DFT results

InScGe2O7 [C2] by PBEsol -> min. optical phonon freq. at Γ (imag. as negative) 13.45 cm-1, average high-frequency dielectric constant 3.937, long-wavelength refractive index n∞ averaged over polarisation directions 1.984
LiNbO3-type TiZnO3 [R3c] by LDA -> atomic volume 9.9 Å3/atom
NbAl2C2 [R-3m] by r2SCAN -> atomic volume 11.9 Å3/atom
InAg2Au [Pmmm] by PET-MAD-S 1.6 (machine-learned potential) (remark: without LO-TO splitting) -> maximum zone-center phonon frequency (no LO-TO splitting) 143 cm-1